{"compound": "amorphous InGaZnO₄ (a-InGaZnO₄)", "system": "O atom (bonded to 2 In and 2 Zn; 3.12 Å from the defect) at interstitial H (charge +1; as a hydroxyl; nearest metals Zn at 2.3 Å, Ga at 2.5 Å, Zn at 2.6 Å, Ga at 2.7 Å and Zn at 3.4 Å)", "method": "LAK on r²SCAN geometries", "remark": "such values missed their lab check; a learned potential made the glass", "¹⁷O quadrupolar coupling constant C_Q [MHz]": 1.60}